Computed values

Within RPBE//r²SCAN+rVV10, the reaction O-H* + SiMe3(NMe2) + H2O → O-SiMe3* + HNMe2 + H2O (first ligand exchange) on α-cristobalite SiO2(101) with 4.9 single silanols per nm² (1.63 nm² cell) (remark: not checked against measurements) is found to have a co-adsorption energy of both molecules before reaction (negative if bound) of -0.36 eV, a reaction energy (from the separated reactants to the separated products) of -0.62 eV, a reaction energy (from the separated reactants to the adsorbed products, before desorption) of -0.59 eV and a desorption energy of both gaseous products of -0.03 eV.